DFT results

amorphous gallium zinc oxide with an atomic Ga:Zn ratio of 2:1, O atom (bonded to 3 Ga; 3.74 Å from the defect) at interstitial H (charge +1; as a hydroxyl; nearest metals Ga at 2.3 Å, Ga at 2.4 Å, Ga at 2.6 Å, Zn at 2.6 Å and Zn at 3.0 Å) | LAK on r2SCAN geometries (remark: such values missed their lab check; a learned potential made the glass) | ¹⁷O quadrupolar coupling constant C_Q 5.65 MHz
amorphous gallium zinc oxide with an atomic Ga:Zn ratio of 1:1, O atom (bonded to 3 Ga at 1.85 to 1.92 Å), quenched sample no. 6, free of defects | r2SCAN with semicore states (remark: such values missed their lab check; a learned potential made the glass) | ¹⁷O quadrupolar coupling constant C_Q 5.74 MHz
amorphous gallium zinc oxide with an atomic Ga:Zn ratio of 1:2, O atom (bonded to 1 Ga and 3 Zn at 1.86 to 2.16 Å) (the lower in coupling of 2 such), quenched sample no. 4, free of defects | r2SCAN with semicore states (remark: such values missed their lab check; a learned potential made the glass) | ¹⁷O quadrupolar coupling constant C_Q -3.49 MHz
amorphous indium gallium oxide with an atomic In:Ga ratio of 3:1, O atom (bonded to 4 In at 2.11 to 2.23 Å), quenched sample no. 6, free of defects | LAK on r2SCAN geometries (remark: such values missed their lab check; a learned potential made the glass) | ¹⁷O quadrupolar coupling constant C_Q 2.37 MHz
amorphous In-Ga-Zn oxide (In:Ga:Zn = 3:1:1), O atom (bonded to 4 In; 2.65 Å from the defect) at interstitial H (charge -1; as H on metal; nearest metals In at 1.8 Å, In at 2.2 Å, In at 2.8 Å, Ga at 3.6 Å and In at 3.6 Å) | HSE06 on r2SCAN geometries (remark: such values missed their lab check; a learned potential made the glass; the structure isn't a minimum in HSE06; usually not the lowest form at this charge; includes a lasting rearrangement of the glass) | ¹⁷O quadrupolar coupling constant C_Q -1.52 MHz
amorphous In2O3, O atom (bonded to 4 In; 2.87 Å from the defect) at an O vacancy (charge +2; the missing O was bonded to 4 In; nearest metals In at 2.2 Å, In at 2.6 Å, In at 2.7 Å, In at 2.8 Å and In at 3.6 Å) | HSE06 on r2SCAN geometries (remark: such values missed their lab check; a learned potential made the glass; includes a lasting rearrangement of the glass; the sign means little, as η is near 1) | ¹⁷O quadrupolar coupling constant C_Q -1.23 MHz
amorphous multicomponent oxide with In, Ga and Zn cations in a mole ratio of 1:2:1, O atom (bonded to 1 In, 1 Ga and 1 Zn; 2.82 Å from the defect) at an O vacancy (charge 0; the missing O was bonded to 1 In, 1 Ga and 1 Zn; nearest metals In at 1.3 Å, Ga at 1.7 Å, Zn at 3.2 Å, In at 3.4 Å and Zn at 3.5 Å) | r²SCAN (remark: such values missed their lab check; a learned potential made the glass; includes a lasting rearrangement of the glass) | ¹⁷O quadrupolar coupling constant C_Q 5.79 MHz | asymmetry η<sub>Q</sub> of the quadrupole coupling tensor 0.34
amorphous indium gallium oxide with an atomic In:Ga ratio of 2:1, O atom (bonded to 1 In and 2 Ga at 1.84 to 2.20 Å), quenched sample no. 6, free of defects | LAK on r2SCAN geometries (remark: such values missed their lab check; a learned potential made the glass) | ¹⁷O quadrupolar coupling constant C_Q 5.25 MHz
amorphous indium zinc oxide with an atomic In:Zn ratio of 2:1, O atom (bonded to 2 In and 2 Zn at 2.03 to 2.16 Å), quenched sample no. 7, free of defects | r2SCAN with semicore states (remark: such values missed their lab check; a learned potential made the glass) | ¹⁷O quadrupolar coupling constant C_Q -2.89 MHz
amorphous multicomponent oxide with In, Ga and Zn cations in a mole ratio of 2:1:3, O atom (bonded to 2 In and 1 Ga; 2.72 Å from the defect) at interstitial H (charge -1; as a hydroxyl; nearest metals In at 2.3 Å, In at 2.5 Å, Zn at 2.5 Å, Zn at 2.6 Å and Zn at 2.7 Å) | HSE06 on r2SCAN geometries (remark: such values missed their lab check; a learned potential made the glass; metals trap two of the electrons, and in HSE06 such forms are almost never as stable as charge +1) | ¹⁷O quadrupolar coupling constant C_Q 4.56 MHz
amorphous In-Ga oxide (In:Ga = 1:5), O atom (bonded to 2 In and 1 Ga; 2.91 Å from the defect) at interstitial H (charge -1; as H on metal; nearest metals In at 1.8 Å, In at 2.0 Å, Ga at 2.8 Å, Ga at 2.8 Å and In at 3.2 Å) | LAK on r2SCAN geometries (remark: such values missed their lab check; a learned potential made the glass; usually not the lowest form at this charge; includes a lasting rearrangement of the glass) | ¹⁷O quadrupolar coupling constant C_Q 4.99 MHz
amorphous indium zinc oxide with an atomic In:Zn ratio of 5:1, O atom (neighbours Zn at 1.90 Å (which has 4 O), In at 2.14 Å (5 O), In at 2.17 Å (6 O), In at 2.48 Å (7 O); 3.91 Å from the defect) at an O vacancy holding one H (charge -1; as H on metal; the missing O was bonded to 3 In; nearest metals In at 1.9 Å, In at 2.0 Å, In at 3.4 Å, In at 3.5 Å and Zn at 3.5 Å) | r²SCAN (remark: such values missed their lab check; a learned potential made the glass; it may ionize in a larger cell; metals trap two of the electrons, and in HSE06 such forms are almost never as stable as charge +1) | ¹⁷O quadrupolar coupling constant C_Q 2.74 MHz | asymmetry η<sub>Q</sub> of the quadrupole coupling tensor 0.23
amorphous multicomponent oxide with In, Ga and Zn cations in a mole ratio of 5:1:6, O atom (bonded to 3 In and 1 Zn; 2.74 Å from the defect) at interstitial H (charge -1; as a hydroxyl; nearest metals Zn at 2.6 Å, In at 2.7 Å, Ga at 2.8 Å, In at 2.9 Å and In at 2.9 Å) | LAK on r2SCAN geometries (remark: such values missed their lab check; a learned potential made the glass; it may ionize in a larger cell; metals trap two of the electrons, and in HSE06 such forms are almost never as stable as charge +1) | ¹⁷O quadrupolar coupling constant C_Q -3.01 MHz
low-density non-crystalline InGaZnO<sub>4</sub> (mass density 4.75 g/cm³), O atom (bonded to 3 In and 1 Ga; 3.66 Å from the defect) at two interstitial H from a split H2 (charge 0; as one H on metal and a hydroxyl; the metals nearest to either H are Zn at 1.9 Å, In at 1.9 Å, Ga at 2.4 Å, In at 2.5 Å and Zn at 3.2 Å) | HSE06 on r2SCAN geometries (remark: such values missed their lab check; a learned potential made the glass) | ¹⁷O quadrupolar coupling constant C_Q -2.77 MHz
amorphous multicomponent oxide with In, Ga and Zn cations in a mole ratio of 2:1:2, O atom (bonded to 2 In and 1 Zn; 3.21 Å from the defect) at an O vacancy (charge 0; the missing O was bonded to 2 In and 1 Ga; nearest metals In at 1.5 Å, In at 2.0 Å, Ga at 2.1 Å, Ga at 3.2 Å and Zn at 3.4 Å) | r²SCAN (remark: such values missed their lab check; a learned potential made the glass) | ¹⁷O quadrupolar coupling constant C_Q 3.88 MHz | asymmetry η<sub>Q</sub> of the quadrupole coupling tensor 0.33
amorphous indium zinc oxide with an atomic In:Zn ratio of 1:1, O atom (bonded to 3 In and 1 Zn at 1.94 to 2.24 Å), quenched sample no. 6, free of defects | r2SCAN with semicore states (remark: such values missed their lab check; a learned potential made the glass) | ¹⁷O quadrupolar coupling constant C_Q 2.58 MHz